Compound; Symmetry; Case; Functional; Remark; Defect formation energy [eV]
cesium tetrabromogallate; Pnma; neutral Ga-site vacancy (V_Ga), 24-atom cell, μ_i = μ_i(pure element); DFT (LDA); doubtful: it includes the strain energy of another functional's geometry; 5.01
Pd7Au2; P-31m; neutral Au-site vacancy (V_Au), 27-atom host supercell, Au-rich regime; hybrid DFT (HSE06); doubtful: it includes the strain energy of another functional's geometry; 1.44
Sc6IrAg5; C2/m; neutral Sc-on-Ag antisite defect (Sc_Ag) (site 2 of 3), 36-atom cell, μ_i = μ_i(pure element); MACE-MPA-0 (machine-learned potential); -; 1.12
La2GeMoO8; I-4; neutral O-site vacancy (V_O) (next to 1 Mo), 24-atom cell, μ_i = μ_i(pure element); hybrid DFT (HSE06); doubtful: it includes the strain energy of another functional's geometry; 4.83